{"compound": "Ni3Si", "space_group": "Pm-3m", "system": "S migration by the interstitial mechanism, at the highest saddle for diffusion in three dimensions, S next to 6 Ni, host Ni displaced off the lattice sites", "method": "r2SCAN", "closest S-Ni contact [Å]": 1.96, "S offset from the closest perfect-lattice Ni position (a vacancy) [Å]": 0.83, "jump length of S [Å]": 1.30}